Calculated properties

Q: What does rev-vdW-DF2//r²SCAN+rVV10 give for the reaction N-H* + Ru(dmbd)(CO)3 → N-Ru(CO)3(dmbd·H)* (Ru(dmbd)(CO)3 = tricarbonyl(2,3-dimethylbutadiene)ruthenium) on TiN(111), with a full layer of NH in the places of the next N (0.93 nm² cell) (remark: not checked against measurements; the path was followed in a higher electronic state)?
A: The E(adsorbed products) − E(separated reactants), with the surface annealed is 0.81 eV.